Relaxed structures from a DFT study of interstitial Ni at the C core of the Frank partial of vacancy type in SiC (P63mc)

They can include metastable forms and reference structures, such as a clean host or a free molecule. Learned potentials proposed many of the starting structures, and made any amorphous part.

The defect in the dipole's cell (C360NiSi360), relaxed in r2SCAN:
721
Lattice="15.9459 -19.0004 0.0069 16.0182 19.0004 0.1043 0 0 12.3107" pbc="T T T"
Si 21.265 -10.866 0.047
C 15.936 -9.072 0.033
Si 10.662 -5.584 0.022
C 21.254 -8.98 0.054
Si 19.473 -8.424 0.05
C 14.196 -6.489 0.053
C 19.479 -6.537 0.073
Si 15.98 -5.926 0.071
Si 21.234 -5.856 0.076
C 16.026 -4.056 0.107
C 21.249 -3.991 0.096
C 10.706 -3.718 0.073
Si 17.789 -3.433 0.112
Si 12.544 -3.338 0.107
C 8.99 2.872 0.109
Si 10.733 3.754 0.144
Si 21.25 3.984 0.146
Si 16.031 4.056 0.15
C 10.692 5.614 0.109
Si 7.12 5.762 0.059
C 21.277 5.843 0.106
C 16.011 5.929 0.121
Si 12.46 6.381 0.115
Si 17.771 6.566 0.115
C 7.128 7.671 0.059
C 12.47 8.26 0.093
C 17.768 8.457 0.091
Si 10.662 8.693 0.082
Si 15.993 9.076 0.09
C 10.666 10.574 0.063
C 17.865 -1.561 0.151
C 12.682 -1.512 0.19
Si 10.972 -0.869 0.238
Si 16.124 -0.934 0.162
Si 21.352 -0.912 0.151
C 16.118 0.931 0.192
Si 19.535 1.55 0.221
Si 14.382 1.551 0.205
C 14.292 3.411 0.157
C 19.493 3.419 0.155
C 11.041 0.921 0.292
C 21.272 0.917 0.303
Si 9.223 1.032 0.425
Si 6.352 0.222 1.227
C 4.493 -0.366 1.348
C 25.261 0.461 1.346
C 7.999 -3.334 1.413
C 2.629 -2.909 1.446
Si 4.457 -2.317 1.421
Si 0.793 0.322 1.427
C 16.79 -16.755 1.471
C 18.623 -14.198 1.522
C 13.238 -14.04 1.501
Si 15.036 -13.489 1.514
C 15.044 -11.571 1.544
C 9.733 -11.108 1.52
Si 13.289 -10.826 1.538
C 7.945 -8.405 1.503
Si 11.517 -8.155 1.541
C 6.167 -5.691 1.479
Si 7.973 -5.243 1.466
Si 24.225 -1.099 1.539
C 30.897 -0.307 1.538
Si 27.189 0.531 1.479
C 6.352 2.29 1.485
Si 2.673 2.878 1.473
Si 20.411 -13.51 1.55
C 20.403 -11.576 1.575
Si 18.609 -10.99 1.563
C 18.598 -9.089 1.582
C 13.268 -8.934 1.557
C 23.927 -8.73 1.598
Si 16.83 -8.453 1.579
Si 22.12 -8.29 1.596
C 16.842 -6.563 1.606
C 22.118 -6.424 1.611
C 11.523 -6.273 1.56
Si 18.607 -5.93 1.616
Si 13.34 -5.833 1.594
Si 23.866 -5.7 1.6
C 18.641 -4.057 1.644
C 13.395 -3.983 1.641
C 23.841 -3.881 1.598
Si 20.391 -3.398 1.643
Si 9.816 -3.017 1.614
Si 25.496 -2.969 1.592
C 29.111 -2.93 1.566
C 27.37 2.518 1.563
Si 29.194 3.024 1.576
Si 8.037 3.323 1.619
Si 23.88 3.795 1.577
C 8.03 5.235 1.609
C 23.935 5.639 1.588
Si 25.757 5.996 1.602
Si 9.779 6.111 1.638
Si 20.416 6.499 1.643
C 9.799 7.995 1.623
Si 7.983 8.393 1.598
C 15.125 8.424 1.632
C 20.417 8.38 1.622
Si 23.995 8.709 1.609
Si 13.332 8.947 1.628
Si 18.656 9.069 1.625
C 13.322 10.847 1.606
C 18.642 10.968 1.607
Si 11.514 11.308 1.599
Si 22.204 11.398 1.604
Si 16.859 11.63 1.603
C 11.498 13.223 1.588
C 16.842 13.552 1.583
Si 13.219 14.092 1.58
Si 18.639 14.165 1.577
Si 14.973 16.755 1.555
Si 15.178 -3.416 1.652
C 15.269 -1.551 1.7
C 20.484 -1.539 1.684
Si 13.542 -0.914 1.726
Si 18.724 -0.935 1.695
Si 16.953 1.562 1.731
C 11.681 3.328 1.695
C 16.896 3.438 1.692
C 22.094 3.355 1.689
Si 13.412 3.994 1.691
Si 18.642 4.052 1.689
C 13.374 5.846 1.658
C 18.642 5.926 1.656
Si 15.128 6.538 1.655
C 9.943 -1.181 1.806
C 13.562 0.929 1.757
C 18.691 0.928 1.751
Si 11.824 1.513 1.805
Si 22.166 1.511 1.881
C 8.757 -0.075 2.058
C 7.28 -0.57 2.612
Si 24.481 1.273 2.833
Si 7.182 -2.53 2.906
Si 3.572 0.302 2.92
C 14.048 -16.693 3.006
Si 15.882 -16.098 3.017
C 15.919 -14.173 3.049
Si 12.386 -13.302 3.045
Si 8.852 -7.871 3.039
C 8.84 -5.977 3.015
Si 5.315 -4.965 3.01
C 5.348 -3.019 2.971
C 1.724 -0.328 2.956
C 28.063 -0.269 3.041
C 3.597 2.235 3.006
Si 5.417 2.911 3.041
Si 17.718 -13.554 3.065
C 17.719 -11.633 3.094
C 12.387 -11.389 3.072
Si 15.945 -10.968 3.088
Si 21.263 -10.863 3.117
Si 10.64 -10.579 3.061
C 15.936 -9.072 3.11
C 21.252 -8.977 3.128
C 10.604 -8.69 3.072
Si 14.179 -8.366 3.103
Si 19.472 -8.423 3.127
Si 24.801 -8.025 3.138
C 14.195 -6.488 3.131
C 24.802 -6.156 3.138
Si 15.979 -5.926 3.148
Si 10.664 -5.582 3.096
Si 26.523 -5.258 3.133
C 10.709 -3.715 3.146
Si 22.988 -3.309 3.137
C 26.493 -3.329 3.128
Si 28.16 -2.329 3.1
C 23.151 -1.414 3.111
Si 29.965 0.356 3.074
C 24.701 3.09 3.094
Si 26.548 3.321 3.112
C 5.387 4.885 3.082
C 26.605 5.242 3.136
Si 7.113 5.78 3.128
Si 23.076 6.32 3.139
C 7.125 7.683 3.131
C 23.077 8.192 3.146
C 10.666 10.577 3.139
C 21.303 10.832 3.143
C 15.976 10.981 3.145
Si 14.177 11.557 3.14
Si 19.539 11.575 3.141
C 14.149 13.498 3.122
C 19.53 13.496 3.12
Si 15.93 14.187 3.118
C 15.905 16.116 3.097
Si 17.73 16.746 3.086
C 19.478 -6.536 3.151
Si 21.234 -5.855 3.153
C 16.025 -4.055 3.185
C 21.249 -3.99 3.173
Si 17.788 -3.433 3.19
Si 12.545 -3.336 3.184
C 17.864 -1.561 3.23
Si 16.122 -0.933 3.242
Si 21.353 -0.911 3.229
C 8.992 2.882 3.177
C 14.299 3.413 3.232
C 19.492 3.419 3.233
Si 10.74 3.761 3.221
Si 21.25 3.984 3.224
Si 16.036 4.057 3.226
C 10.693 5.62 3.186
C 21.277 5.843 3.183
C 16.014 5.93 3.197
Si 12.463 6.385 3.191
Si 17.773 6.567 3.191
C 12.471 8.263 3.171
C 17.77 8.458 3.167
Si 10.663 8.697 3.158
Si 21.322 8.943 3.156
Si 15.994 9.078 3.166
C 12.68 -1.509 3.267
Si 10.971 -0.864 3.315
C 16.119 0.931 3.272
Si 19.535 1.55 3.3
Si 14.384 1.553 3.285
C 11.032 0.926 3.371
C 21.273 0.917 3.382
Si 9.21 1.036 3.466
Si 6.37 0.199 4.295
C 4.502 -0.369 4.423
C 25.261 0.461 4.424
Si 7.98 -5.269 4.534
C 8.014 -3.382 4.468
C 2.63 -2.911 4.523
Si 4.459 -2.323 4.496
Si 0.797 0.323 4.505
C 16.794 -16.753 4.551
C 18.625 -14.195 4.6
C 13.238 -14.04 4.579
Si 15.037 -13.489 4.592
Si 20.407 -13.489 4.622
C 15.045 -11.57 4.622
C 20.4 -11.561 4.645
C 9.733 -11.108 4.597
Si 18.607 -10.984 4.638
Si 13.289 -10.826 4.615
C 13.268 -8.934 4.634
C 7.947 -8.405 4.578
Si 11.517 -8.156 4.617
C 11.521 -6.275 4.635
C 6.168 -5.701 4.554
C 29.112 -2.93 4.644
Si 24.225 -1.099 4.617
C 30.899 -0.306 4.616
Si 27.189 0.531 4.557
C 6.373 2.299 4.579
C 27.37 2.518 4.64
Si 2.682 2.878 4.556
Si 14.974 16.755 4.632
C 18.596 -9.085 4.66
C 23.926 -8.724 4.675
Si 16.828 -8.451 4.656
Si 22.117 -8.288 4.673
C 16.841 -6.562 4.684
C 22.116 -6.422 4.689
Si 18.606 -5.929 4.693
Si 13.338 -5.831 4.672
Si 23.865 -5.7 4.678
C 18.641 -4.057 4.722
C 13.391 -3.98 4.721
C 23.842 -3.881 4.676
Si 15.174 -3.414 4.73
Si 20.391 -3.398 4.721
Si 9.819 -3.025 4.688
Si 25.496 -2.969 4.67
Si 29.193 3.025 4.654
Si 8.048 3.378 4.675
Si 23.88 3.795 4.655
C 8.024 5.277 4.673
C 23.936 5.64 4.666
C 13.38 5.851 4.734
C 18.642 5.927 4.734
Si 25.757 5.996 4.679
Si 9.783 6.13 4.713
Si 15.132 6.54 4.731
Si 20.416 6.499 4.72
C 9.799 8.009 4.699
Si 7.983 8.401 4.674
C 15.127 8.426 4.708
C 20.418 8.38 4.698
Si 23.996 8.709 4.686
Si 13.335 8.952 4.703
Si 18.656 9.068 4.701
C 13.322 10.85 4.682
C 18.641 10.966 4.682
Si 11.514 11.312 4.676
Si 22.203 11.393 4.679
Si 16.859 11.629 4.68
C 11.498 13.225 4.665
C 16.842 13.552 4.66
Si 13.219 14.093 4.657
Si 18.639 14.163 4.654
C 15.261 -1.55 4.78
C 20.484 -1.539 4.762
Si 13.529 -0.912 4.81
Si 18.724 -0.935 4.773
C 13.556 0.93 4.835
C 18.69 0.929 4.829
Si 16.953 1.563 4.81
C 11.698 3.337 4.765
C 16.896 3.439 4.771
C 22.094 3.355 4.767
Si 13.423 3.999 4.764
Si 18.642 4.052 4.767
C 9.935 -1.182 4.875
Si 11.82 1.521 4.882
Si 22.166 1.511 4.959
C 8.737 -0.104 5.136
C 7.294 -0.72 5.612
Si 24.48 1.273 5.911
C 5.342 -3.048 6.045
Si 7.19 -2.619 5.95
C 1.73 -0.329 6.033
Si 3.582 0.298 5.991
C 14.048 -16.692 6.083
Si 15.883 -16.097 6.094
C 15.921 -14.172 6.126
Si 17.721 -13.551 6.142
Si 12.387 -13.301 6.123
C 12.387 -11.389 6.15
Si 10.641 -10.579 6.139
C 10.604 -8.69 6.15
Si 8.85 -7.874 6.119
C 8.836 -5.981 6.097
Si 5.31 -4.988 6.086
C 28.064 -0.268 6.118
C 3.614 2.236 6.088
Si 5.434 2.963 6.122
C 5.379 4.929 6.145
C 17.721 -11.63 6.172
Si 15.946 -10.967 6.166
Si 21.261 -10.858 6.195
C 15.936 -9.071 6.188
C 21.25 -8.973 6.207
Si 14.179 -8.367 6.18
Si 19.47 -8.421 6.205
Si 24.801 -8.023 6.216
C 14.194 -6.488 6.208
C 19.478 -6.534 6.229
C 24.801 -6.154 6.216
Si 15.978 -5.925 6.226
Si 21.233 -5.855 6.231
Si 10.661 -5.59 6.173
Si 26.523 -5.258 6.211
C 10.704 -3.727 6.223
Si 22.988 -3.309 6.214
C 26.493 -3.329 6.206
Si 28.16 -2.329 6.178
C 23.152 -1.414 6.189
Si 29.967 0.357 6.151
C 9.046 3.031 6.193
C 24.701 3.09 6.172
Si 26.548 3.321 6.189
C 26.606 5.242 6.214
Si 7.117 5.802 6.205
Si 23.076 6.32 6.217
C 7.126 7.699 6.211
C 23.078 8.192 6.224
C 12.477 8.274 6.247
C 17.769 8.457 6.244
Si 10.668 8.706 6.235
Si 21.321 8.94 6.233
Si 15.994 9.077 6.244
C 10.667 10.583 6.216
C 21.303 10.827 6.22
C 15.975 10.979 6.222
Si 14.177 11.557 6.218
Si 19.536 11.568 6.219
C 14.148 13.497 6.199
C 19.524 13.486 6.198
Si 15.928 14.185 6.195
C 15.904 16.115 6.173
Si 17.728 16.743 6.162
C 16.024 -4.055 6.263
C 21.249 -3.99 6.251
Si 17.788 -3.433 6.267
Si 12.536 -3.331 6.263
C 17.863 -1.56 6.307
C 12.649 -1.5 6.349
Si 16.12 -0.932 6.318
Si 21.353 -0.911 6.307
C 16.116 0.932 6.349
C 14.295 3.415 6.313
C 19.492 3.419 6.311
Si 10.766 3.814 6.277
Si 21.25 3.984 6.302
Si 16.033 4.058 6.306
C 10.713 5.659 6.26
C 21.277 5.843 6.261
C 16.013 5.931 6.276
Si 12.473 6.4 6.266
Si 17.772 6.567 6.269
Si 10.922 -0.851 6.399
C 10.998 0.938 6.439
Si 9.186 1.189 6.444
Si 14.379 1.554 6.362
Si 19.536 1.55 6.378
C 21.273 0.917 6.459
Si 6.374 -0.21 7.272
C 4.489 -0.435 7.489
C 25.261 0.461 7.502
C 16.795 -16.752 7.626
C 6.161 -5.71 7.635
Si 7.972 -5.273 7.621
C 7.997 -3.38 7.57
C 2.613 -2.933 7.6
Si 4.435 -2.382 7.578
Si 0.8 0.324 7.58
Si 27.189 0.531 7.634
Si 2.683 2.881 7.628
C 18.628 -14.192 7.678
C 13.238 -14.04 7.657
Si 15.038 -13.488 7.669
Si 20.411 -13.484 7.705
C 15.046 -11.57 7.699
C 20.402 -11.558 7.729
C 9.734 -11.108 7.675
Si 18.608 -10.983 7.718
Si 13.29 -10.826 7.693
C 18.596 -9.084 7.738
C 13.268 -8.934 7.712
Si 16.828 -8.45 7.734
C 7.946 -8.407 7.659
Si 11.516 -8.157 7.696
C 11.519 -6.276 7.715
Si 13.336 -5.833 7.749
Si 25.496 -2.969 7.748
C 29.112 -2.93 7.721
Si 24.225 -1.099 7.695
C 30.901 -0.306 7.693
C 27.37 2.519 7.718
C 6.384 2.654 7.677
Si 29.194 3.025 7.731
Si 8.083 3.486 7.73
Si 23.88 3.795 7.732
C 23.935 5.64 7.744
C 11.498 13.225 7.744
C 16.834 13.544 7.738
Si 13.219 14.093 7.735
Si 18.629 14.146 7.733
Si 14.974 16.755 7.709
C 23.926 -8.724 7.755
Si 22.117 -8.288 7.751
C 16.841 -6.561 7.761
C 22.116 -6.422 7.767
Si 18.606 -5.928 7.771
Si 23.865 -5.7 7.756
C 18.641 -4.057 7.799
C 13.39 -3.982 7.795
C 23.842 -3.881 7.754
Si 15.173 -3.414 7.806
Si 20.391 -3.398 7.798
Si 9.818 -3.057 7.771
C 20.484 -1.539 7.839
Si 18.723 -0.935 7.849
C 11.678 3.339 7.842
C 16.895 3.439 7.849
C 22.094 3.356 7.845
Si 13.412 3.998 7.845
Si 18.641 4.052 7.845
C 8.067 5.342 7.765
C 13.377 5.851 7.813
C 18.641 5.927 7.812
Si 25.757 5.996 7.757
Si 9.802 6.156 7.793
Si 15.129 6.539 7.811
Si 20.416 6.499 7.798
C 9.808 8.025 7.779
Si 7.986 8.402 7.758
C 15.127 8.425 7.788
C 20.418 8.379 7.777
Si 23.995 8.707 7.765
Si 13.335 8.952 7.784
Si 18.655 9.065 7.779
C 13.322 10.85 7.762
C 18.639 10.961 7.76
Si 11.514 11.312 7.756
Si 22.2 11.387 7.759
Si 16.856 11.624 7.758
C 15.259 -1.549 7.853
Si 13.526 -0.912 7.88
C 13.542 0.932 7.907
C 18.69 0.929 7.906
Si 11.799 1.521 7.949
Si 16.952 1.563 7.886
C 9.918 -1.227 7.965
Ni 7.674 1.257 8.028
Si 22.166 1.512 8.037
C 8.728 -0.321 8.469
C 7.262 -0.772 8.862
Si 24.48 1.273 8.988
C 5.317 -3.075 9.131
Si 7.156 -2.653 9.098
C 1.734 -0.329 9.105
Si 3.59 0.299 9.072
C 14.048 -16.692 9.16
Si 15.883 -16.097 9.169
C 15.92 -14.172 9.204
Si 17.72 -13.551 9.22
Si 12.387 -13.301 9.2
C 12.387 -11.389 9.227
Si 15.946 -10.967 9.244
Si 10.64 -10.579 9.217
C 10.603 -8.69 9.229
Si 8.849 -7.872 9.199
C 8.834 -5.979 9.182
Si 5.296 -5 9.168
C 28.064 -0.269 9.196
Si 29.967 0.357 9.228
C 3.614 2.243 9.153
Si 5.418 3.012 9.205
C 24.701 3.09 9.25
Si 17.727 16.741 9.241
C 17.721 -11.629 9.251
Si 21.262 -10.86 9.281
C 15.936 -9.071 9.266
C 21.251 -8.975 9.286
Si 14.179 -8.367 9.258
Si 19.471 -8.421 9.283
Si 24.801 -8.024 9.296
C 14.194 -6.488 9.285
C 19.478 -6.535 9.306
C 24.801 -6.155 9.294
Si 15.978 -5.925 9.303
Si 21.234 -5.855 9.309
Si 10.661 -5.592 9.258
Si 26.523 -5.258 9.29
C 16.024 -4.055 9.339
C 21.249 -3.99 9.329
C 10.706 -3.731 9.312
Si 17.788 -3.433 9.344
Si 12.542 -3.341 9.342
Si 22.988 -3.309 9.292
C 26.493 -3.329 9.284
Si 28.16 -2.329 9.256
C 23.151 -1.414 9.266
C 8.984 2.877 9.328
Si 26.548 3.321 9.267
C 5.374 4.952 9.262
C 26.606 5.242 9.292
C 10.695 5.621 9.34
Si 7.121 5.796 9.302
C 21.277 5.843 9.339
Si 23.076 6.319 9.295
Si 12.463 6.385 9.348
Si 17.771 6.566 9.348
C 7.127 7.694 9.3
C 23.078 8.192 9.303
C 12.472 8.264 9.327
C 17.769 8.457 9.324
Si 10.667 8.704 9.318
Si 21.321 8.94 9.312
Si 15.993 9.076 9.323
C 10.667 10.581 9.299
C 21.301 10.827 9.301
C 15.975 10.978 9.302
Si 14.176 11.556 9.298
Si 19.532 11.563 9.298
C 14.148 13.497 9.278
C 19.514 13.475 9.277
Si 15.928 14.184 9.274
C 15.904 16.115 9.252
C 17.862 -1.56 9.383
C 12.674 -1.514 9.425
Si 16.12 -0.933 9.393
Si 21.353 -0.911 9.384
C 16.113 0.932 9.423
Si 14.376 1.552 9.434
C 14.291 3.413 9.39
C 19.492 3.419 9.388
Si 10.737 3.757 9.371
Si 21.249 3.984 9.379
Si 16.031 4.056 9.383
C 16.011 5.929 9.354
Si 10.957 -0.881 9.464
C 11.032 0.913 9.518
C 21.273 0.917 9.537
Si 19.535 1.55 9.455
Si 9.226 0.974 9.719
Si 6.325 0.166 10.466
C 4.483 -0.387 10.583
C 25.261 0.461 10.58
C 16.793 -16.753 10.702
C 13.238 -14.04 10.734
Si 15.037 -13.489 10.747
C 7.946 -8.405 10.738
C 6.161 -5.705 10.714
Si 7.972 -5.267 10.711
C 7.996 -3.374 10.668
C 2.621 -2.918 10.679
Si 4.446 -2.341 10.655
Si 0.799 0.323 10.656
Si 27.189 0.531 10.712
C 6.347 2.303 10.712
Si 2.678 2.879 10.701
C 18.624 -14.194 10.756
Si 20.403 -13.477 10.795
C 15.045 -11.57 10.777
C 20.397 -11.556 10.817
C 9.733 -11.108 10.753
Si 18.606 -10.981 10.799
Si 13.289 -10.826 10.771
C 18.596 -9.083 10.816
C 13.268 -8.934 10.79
C 23.928 -8.728 10.834
Si 16.828 -8.45 10.812
Si 22.119 -8.29 10.83
Si 11.516 -8.158 10.775
C 16.841 -6.561 10.839
C 22.117 -6.424 10.845
C 11.521 -6.278 10.796
Si 18.607 -5.929 10.848
Si 13.338 -5.835 10.828
Si 23.866 -5.7 10.834
C 23.841 -3.881 10.832
Si 25.496 -2.969 10.826
C 29.111 -2.93 10.799
Si 24.225 -1.099 10.773
C 30.9 -0.306 10.769
C 27.37 2.518 10.796
Si 29.193 3.025 10.808
Si 23.88 3.795 10.81
C 8.035 5.236 10.842
C 23.936 5.639 10.822
Si 25.757 5.996 10.835
Si 7.985 8.396 10.838
Si 23.995 8.708 10.843
C 13.322 10.847 10.84
C 18.639 10.963 10.842
Si 11.514 11.31 10.835
Si 22.201 11.391 10.838
Si 16.857 11.626 10.837
C 11.498 13.224 10.822
C 16.838 13.548 10.817
Si 13.219 14.093 10.814
Si 18.633 14.156 10.811
Si 14.974 16.755 10.788
C 18.641 -4.057 10.877
C 13.394 -3.985 10.875
Si 15.176 -3.416 10.885
Si 20.391 -3.398 10.876
Si 9.811 -3.03 10.851
C 15.267 -1.552 10.932
C 20.484 -1.539 10.917
Si 18.723 -0.935 10.927
Si 8.035 3.318 10.851
C 11.676 3.324 10.926
C 16.894 3.438 10.926
C 22.095 3.355 10.922
Si 13.409 3.993 10.923
Si 18.64 4.052 10.922
C 13.374 5.845 10.892
C 18.641 5.926 10.89
Si 9.782 6.112 10.872
Si 15.127 6.537 10.889
Si 20.416 6.499 10.876
C 9.8 7.997 10.856
C 15.125 8.423 10.866
C 20.417 8.379 10.856
Si 13.332 8.947 10.862
Si 18.655 9.066 10.859
C 9.932 -1.19 11.05
Si 13.538 -0.916 10.957
C 13.559 0.927 10.986
C 18.689 0.928 10.983
Si 11.821 1.508 11.033
Si 16.95 1.562 10.962
Si 22.166 1.511 11.115
C 8.749 -0.086 11.347
C 7.265 -0.572 11.872
Si 7.175 -2.534 12.147
Si 24.48 1.273 12.066
C 14.048 -16.693 12.238
Si 15.882 -16.099 12.247
Si 5.312 -4.969 12.244
C 5.342 -3.024 12.206
C 1.72 -0.33 12.188
Si 3.565 0.298 12.155
C 3.592 2.233 12.235
C 15.918 -14.173 12.282
Si 17.717 -13.554 12.297
Si 12.386 -13.302 12.278
C 17.718 -11.632 12.328
C 12.387 -11.389 12.305
Si 15.944 -10.968 12.322
Si 10.64 -10.579 12.295
C 10.603 -8.689 12.307
Si 14.18 -8.367 12.336
Si 8.85 -7.87 12.278
C 8.837 -5.975 12.261
Si 28.16 -2.329 12.333
C 23.151 -1.414 12.344
C 28.064 -0.269 12.273
Si 29.966 0.356 12.306
Si 5.408 2.914 12.264
C 24.701 3.09 12.327
Si 26.548 3.321 12.345
C 5.385 4.886 12.315
C 15.903 16.115 12.33
Si 17.726 16.744 12.32
Si 24.802 -8.026 12.373
C 24.802 -6.156 12.372
Si 26.523 -5.258 12.368
Si 22.988 -3.309 12.37
C 26.493 -3.329 12.361
C 26.605 5.242 12.369
Si 23.076 6.319 12.372
C 23.077 8.191 12.38
Si 21.321 8.942 12.391
C 21.303 10.831 12.38
C 15.975 10.979 12.38
Si 14.177 11.555 12.375
Si 19.538 11.573 12.375
C 14.148 13.496 12.356
C 19.526 13.493 12.354
Si 15.929 14.185 12.352
